compound, space group, functional, remark, result
PdCu, "R3̄m, rhombohedral", DFT (r2SCAN), -, "L* (CIELAB colour) 84; CIELAB a* (+ red, − green) 0.00; CIELAB b* (+ yellow, − blue) 5; CIELAB chroma C* 5"
C6S4I4, P-1, r2SCAN+rVV10, -, m_e* 4.10 m0
Cs₅TlBr₆, "C2/m, monoclinic", r2SCAN+rVV10, -, ΔE_f -1.83 eV per atom
Tb₅Ru₁₉P₁₂, "P6̄2m, hexagonal", DFT (r2SCAN), -, G 95.6 GPa; E 251 GPa; Poisson's coefficient ν 0.31; ρ 9.63 g cm⁻³; bulk modulus B 223 GPa; Ranganathan–Ostoja-Starzewski anisotropy index 0.28
ordered Ta₀.₅Nb₀.₅Pd₃, "Pmm2, orthorhombic", DFT (r2SCAN), "metallic, and in good metals electrons carry most of the heat", Pugh ratio (K/G) 2.95; longitudinal wave speed c_L 5.07 km s⁻¹; shear-wave speed c_s 2.45 km s⁻¹; average speed of sound 2.75 km s⁻¹; θ_Debye 330 K; minimum lattice contribution to the thermal conductivity 0.90 W/(m K)
Ir₂CuB₂, "I4/mmm, tetragonal", DFT (r2SCAN), -, D(E_F) 0.30 per eV per atom
Y₃Ag, "P4/mmm, tetragonal", DFT (r2SCAN), -, Y 4d contribution to N(E_F) in states per eV per Y atom 0.95; Ag 4d contribution to N(E_F) in states per eV per Ag atom 0.064
KYb₃F₁₀, "Fm3̄m, cubic", DFT (r2SCAN), -, ρ 6.74 g cm⁻³
Mg3NiAu4, P4/mmm, DFT (r2SCAN), -, ρλ along the worst axis 11.3 ×10⁻¹⁶ Ω m²
Hf₂Co₃, "Cmce, orthorhombic", DFT (r2SCAN), -, DOS at the Fermi level (SOC included) 0.75 per eV per atom; cohesive energy with SOC 5.41 eV per atom
Sr₂InRhO₆, "Fm3̄m, cubic", DFT (r2SCAN), -, indium 5s occupation number per atom 0.4; barycentre of the filled part of the In 5s band referenced to the Fermi energy -6.86 eV; indium 5p occupation number per atom 0.7; barycentre of the filled part of the In 5p band referenced to the Fermi energy -4.48 eV; rhodium 4d occupation number per atom 6.6; barycentre of the filled part of the Rh 4d band referenced to the Fermi energy -4.46 eV
Sr2Ir7In12, P-6, DFT (r2SCAN), -, iridium 5d occupation number per atom 8.3; barycentre of the filled part of the Ir 5d band referenced to the Fermi energy -2.20 eV; indium 5s occupation number per atom 1.1; barycentre of the filled part of the In 5s band referenced to the Fermi energy -5.95 eV; indium 5p occupation number per atom 2.0; barycentre of the filled part of the In 5p band referenced to the Fermi energy -3.60 eV
Cu2Cr3AsS8, R-3m, DFT (r2SCAN), -, average Bader charge of Cu 0.63 e; average Bader charge of Cr 1.40 e; average Bader charge of As 1.05 e; average Bader charge of S -0.81 e
Sr₂AgF₈, "Immm, orthorhombic", DFT (r2SCAN), -, mean Bader atomic volume of silver 13.5 Å3; mean Bader atomic volume of strontium 15.6 Å3; mean Bader atomic volume of fluorine 12.5 Å3
K₂HgSi₄O₁₀, "P1̄, triclinic", DFT (r2SCAN), -, shortest Si–O bond length 1.57 Å; shortest Hg–O bond length 2.11 Å; shortest K–O bond length 2.62 Å
MgIn2Sn6, C2/m, DFT (r2SCAN), -, indium 5s occupation number per atom 1.1; barycentre of the filled part of the In 5s band referenced to the Fermi energy -6.09 eV; indium 5p occupation number per atom 1.9; barycentre of the filled part of the In 5p band referenced to the Fermi energy -3.32 eV; tin 5s occupation number per atom 1.4; barycentre of the filled part of the Sn 5s band referenced to the Fermi energy -7.69 eV